V_O near the a-SiO<sub>2</sub>/β-Ga<sub>2</sub>O<sub>3</sub>(010) interface, 3.1 Å from interface 1 in a-SiO<sub>2</sub>, coordinated by 2 Si
functional: r²SCAN
remark: one site in one model; a nearby site is lower; a lower state of another sort isn't counted; the same calculation in HSE06 missed its lab check
thermodynamic transition level ε(+2/0) relative to the β-Ga<sub>2</sub>O<sub>3</sub> VBM: 1.21 eV

C on O's site with added H near the interface of amorphous Al2O3 on β-Ga2O3(-201), distance into β-Ga<sub>2</sub>O<sub>3</sub> from interface 1: 3.4 Å
functional: TASK
remark: one site in one model; includes a wider rearrangement of the stack; the same calculation in HSE06 missed its lab check
thermodynamic transition level ε(+3/+1) relative to the β-Ga<sub>2</sub>O<sub>3</sub> VBM: 1.63 eV